| Compound | Symmetry | Method | Formation energy from the elements [eV atom⁻¹] | measured |
|---|---|---|---|---|
| La5ThAlGe5 | P21/m | DFT (PBEsol) | -0.77 | - |
| Ga1 S4 Se4 Ti4 | F-43m | r2SCAN meta-GGA | -1.36 | - |
| Al2 O6 W1 | P4₂/mnm | HSEsol | -2.76 | - |
| Ag2 Au3 O10 Sc5 | C2/m | r2SCAN meta-GGA | -2.47 | - |
| Ba2 Hg1 Se2 | P4₂/mcm | r2SCAN+rVV10 | -1.80 | - |
| Bi11 Cu12 Gd1 Mg1 S36 Sr11 | Pm | r2SCAN meta-GGA | -1.09 | - |
| Bi4 S12 Si3 | I-43d | r2SCAN+rVV10 | -0.46 | - |
| Si3N4 | C2/m | r2SCAN meta-GGA | -1.13 | Si3N4 (β, P63): formation enthalpy -852 kJ/mol |
| H2 Hf9 N10 | P-1 | r2SCAN meta-GGA | -1.62 | - |
| Hf15 Ir1 Nb1 O48 Ti7 | Cmm2 | r2SCANh | -3.49 | - |
| CaMgTe2 | R-3m | r2SCAN+rVV10 | -1.44 | - |
| N3 Na1 Si1 Ti4 | Cmcm | r2SCAN meta-GGA | -1.35 | - |